ZnCl adsorbed on Ru(0001); rev-vdW-DF2 (remark: this method missed its lab check; some starts fell apart, so it may be short-lived); formation energy (against Zn(s), HCl(g) and H2(g)) -1.65 eV
MoO2(CH3)I on Mo(110); optB88-vdW//rev-vdW-DF2 (remark: the same calculation in rev-vdW-DF2 missed its lab check); formation energy (against Mo(s), CH4(g), HI(g), H2O(g) and H2(g)) -4.36 eV
Ti(CH3NCH2)(N(CH3)2)2Cp adsorbed on Al-terminated γ-TiAl(110); optB88-vdW//rev-vdW-DF2 (remark: the same calculation in rev-vdW-DF2 missed its lab check); formation energy (against Ti(s), CH4(g), NH3(g) and H2(g)) 8.22 eV
an O vacancy in amorphous In-Zn oxide (In:Zn = 5:1), mean over sites, Fermi level at the conduction band minimum, against ½O2; DD-PBE0 (remark: a learned potential made the glass; not checked against measurements; some of its traps are shallow in r2SCAN, and may ionise in a larger cell); formation energy (charge 0) 3.17 eV
adsorbed CH3C(O)CHC(CH2)O on Al/Ir-terminated IrAl(110); optB88-vdW//rev-vdW-DF2 (remark: the same calculation in rev-vdW-DF2 missed its lab check); formation energy (against CH4(g), H2O(g) and H2(g)) 3.94 eV
W(CH3)3/t-WSi2(112) (Si-terminated); optB88-vdW//rev-vdW-DF2 (remark: the same calculation in rev-vdW-DF2 missed its lab check; some starts fell apart, so it may be short-lived); formation energy (against W(s), CH4(g) and H2(g)) 2.50 eV
O-site N in amorphous In-Zn mixed oxide ([In]:[Zn] = 1:2), O site originally coordinated by two Zn (1.96, 2.03 Å) and two In (2.06, 2.46 Å), Fermi level at the CBM, relative to ½N2 and ½O2; HSE06 (relaxed in HSE06) (remark: a learned potential made the glass; not checked against measurements, and a related check on crystals missed; one site in one model); formation energy (charge 0) 4.55 eV; formation energy (charge -1) 3.86 eV
Sc(cyclo[CCHCHCHCH])Cp2 adsorbed on Al/Sc-terminated Al3Sc(111); optB88-vdW//rev-vdW-DF2 (remark: the same calculation in rev-vdW-DF2 missed its lab check; the surface itself rearranges); formation energy (against Sc(s), CH4(g) and H2(g)) 12.49 eV
missing oxygen atom in an amorphous InGaZnO4 network quenched at 3 K/ps, O environment 2In + 1Ga, 3-site mean, EF at the conduction band edge, with respect to ½O2; hybrid DFT (HSE06) (remark: a learned potential made the glass; not checked against measurements; some of its traps are shallow in r2SCAN, and may ionise in a larger cell); formation energy (charge 0) 3.23 eV
adsorbed CHCHCCH on Co/Si-terminated CoSi2(110); optB88-vdW//rev-vdW-DF2 (remark: the same calculation in rev-vdW-DF2 missed its lab check); formation energy (against CH4(g) and H2(g)) 4.26 eV
O-site F in amorphous In-Ga mixed oxide ([In]:[Ga] = 1:2), at an O site originally bonded to Ga at 1.85 Å, In at 2.12 Å, In at 2.19 Å, Ga at 2.21 Å, Fermi level at the conduction band minimum, against ½F2 and ½O2; HSE06 (relaxed in HSE06) (remark: a learned potential made the glass; not checked against measurements; one site in one model; the ion has left its site, so it's more like an interstitial near a neutral vacancy); formation energy (charge -1) 0.87 eV
Rh(hfac)(CO) adsorbed on Rh(111), hfac: hexafluoroacetylacetonate; rev-vdW-DF2 (remark: this method missed its lab check); formation energy (against Rh(s), CH4(g), H2O(g), HF(g) and H2(g)) 10.15 eV
Si-terminated MoSi2(10-11) slab (hexagonal bulk structure) with SiCl2N(CH3)2 adsorbed; optB88-vdW//rev-vdW-DF2 (remark: the same calculation in rev-vdW-DF2 missed its lab check); formation energy (against CH4(g), NH3(g), SiH4(g), HCl(g) and H2(g)) -1.68 eV
F_i in a-Ga-Zn-O (Ga:Zn = 1:1), site occupied as fluoride at defect charge -1, F bound 1.88 Å from Ga and 2.15 Å from Zn, electron chemical potential at the CBM, ½F2 reference state; HISS (remark: a learned potential made the glass; not checked against measurements; one site in one model); formation energy (charge -1) -4.48 eV
adsorbed AlClI3 on Al/Ni-terminated NiAl(110); r2SCAN+rVV10//rev-vdW-DF2 (remark: the same calculation in rev-vdW-DF2 missed its lab check; an adsorbate has partly split); formation energy (against Al(s), HCl(g), HI(g) and H2(g)) -6.84 eV
adsorbed HfNBr on Hf/N-terminated HfN(100); RPBE//rev-vdW-DF2 (remark: the same calculation in rev-vdW-DF2 missed its lab check); formation energy (against Hf(s), HBr(g), NH3(g) and H2(g)) -1.81 eV
CH3CH2CH2CH2 adsorbed on W(110); optB88-vdW//rev-vdW-DF2 (remark: the same calculation in rev-vdW-DF2 missed its lab check); formation energy (against CH4(g) and H2(g)) 1.50 eV
extra H atom at an interstitial site near the amorphous HfO2/amorphous InGaZn4O7 interface, host a-HfO2, depth from interface 2: 5.8 Å, bonded neighbors: 1 O at q = +1, 2 Hf at q = -1, Fermi level: VBM of a-InGaZn4O7, reservoir: H2 molecules; hybrid DFT (HSE06) (remark: one site in one model; not checked against measurements); formation energy (charge 0) 2.48 eV; formation energy (charge -1) 4.53 eV
atomic P adsorbed on Ni-terminated δ-Ni2Si(100) (axes b < a < c); rev-vdW-DF2 (remark: this method missed its lab check; the surface itself rearranges); formation energy (against PH3(g) and H2(g)) -1.37 eV
CH3CC adsorbed on Ni/Si-terminated NiSi(111); r2SCAN+rVV10//rev-vdW-DF2 (remark: the same calculation in rev-vdW-DF2 missed its lab check); formation energy (against CH4(g) and H2(g)) 3.73 eV
NiI on Ni(111); rev-vdW-DF2 (remark: this method missed its lab check); formation energy (against Ni(s), HI(g) and H2(g)) -0.94 eV
Ta(CH2)(CH3) adsorbed on Si-terminated TaSi2(10-12); RPBE//rev-vdW-DF2 (remark: the same calculation in rev-vdW-DF2 missed its lab check); formation energy (against Ta(s), CH4(g) and H2(g)) 1.48 eV
SiN(C(CH3)(NCH3))(CH3) adsorbed on the Co(0001) surface; RPBE//rev-vdW-DF2 (remark: the same calculation in rev-vdW-DF2 missed its lab check); formation energy (against CH4(g), NH3(g), SiH4(g) and H2(g)) 4.72 eV
interstitial Cl in amorphous In-Zn oxide (In:Zn = 1:3), at a site where it rests at charge -1 as a chloride ion, with Cl bonded to Zn at 2.23 Å, Zn at 2.63 Å, Fermi level at the conduction band minimum, against ½Cl2; DFT (r2SCAN) (remark: a learned potential made the glass; not checked against measurements; one site in one model); formation energy (charge -1) -0.31 eV
SiHN(CH3)2 adsorbed on Si-terminated PtSi(011) (axes b < a < c); RPBE//rev-vdW-DF2 (remark: the same calculation in rev-vdW-DF2 missed its lab check); formation energy (against CH4(g), NH3(g), SiH4(g) and H2(g)) 1.55 eV
SiOC(CH3)(CHC(CH3)(O))* on Pt(111); RPBE//rev-vdW-DF2 (remark: the same calculation in rev-vdW-DF2 missed its lab check; some starts fell apart, so it may be short-lived); formation energy (against CH4(g), H2O(g), SiH4(g) and H2(g)) 5.17 eV
Ta((CH3)3CN)(N(CH3)2) adsorbed on N-terminated ε-TaN(10-11); optB88-vdW//rev-vdW-DF2 (remark: the same calculation in rev-vdW-DF2 missed its lab check); formation energy (against Ta(s), CH4(g), NH3(g) and H2(g)) 1.21 eV
an interstitial O2 molecule in amorphous In-Ga oxide (In:Ga = 3:1), at a site beside a void where it rests at charge 0 as a triplet O2 molecule, with O bonded to no metal, and O bonded to In at 2.49 Å, Fermi level at the conduction band minimum, against O2 gas; hybrid DFT (HSE06) (remark: a learned potential made the glass; not checked against measurements, and a related check on crystals missed; without dispersion; one site in one model); formation energy (charge 0) 1.19 eV; formation energy (charge -1) 0.92 eV; formation energy (charge -2) 0.99 eV
interstitial fluorine in amorphous indium gallium zinc oxide (In:Ga:Zn = 1:3:2), at a site where it rests at charge -1 as a fluoride ion, with F bonded to Zn at 2.04 Å, Ga at 2.20 Å, In at 2.51 Å, Fermi level at the conduction band minimum, against ½F2; HISS (remark: a learned potential made the glass; not checked against measurements; one site in one model; includes a lasting rearrangement of the glass); formation energy (charge -1) -4.42 eV
SiClF adsorbate on Si-terminated RhSi(011) with the MnP structure (lattice axes b < a < c); RPBE//rev-vdW-DF2 (remark: the same calculation in rev-vdW-DF2 missed its lab check); formation energy (against HF(g), SiH4(g), HCl(g) and H2(g)) -2.40 eV
N_O defect in a-In-Ga-Zn-O with a cation ratio of In:Ga:Zn = 4:2:3, on the oxygen site formerly bound to gallium at 1.88 Å, zinc at 2.05 and 2.06 Å and indium at 2.41 Å, Fermi energy at the conduction band edge, with respect to ½N2 and ½O2; DFT (r2SCAN) (remark: a learned potential made the glass; not checked against measurements, and a related check on crystals missed; one site in one model); formation energy (charge +1) 5.49 eV; formation energy (charge -1) 3.51 eV
atomic N adsorbed on N/Ti-terminated TiN(100); optB88-vdW//rev-vdW-DF2 (remark: the same calculation in rev-vdW-DF2 missed its lab check); formation energy (against NH3(g) and H2(g)) 1.80 eV